Calculations on Ta3LiO8 (space group C2/c) with r2SCAN+D3(BJ) yield a one-third of the trace of the high-frequency dielectric tensor of 4.736 and a directionally averaged long-wavelength refractive index of 2.176.
Calculations on PbCdBr6 (space group R-3) with SevenNet-l3i5 (machine-learned potential) yield a cell volume per atom of 32.2 A^3/atom.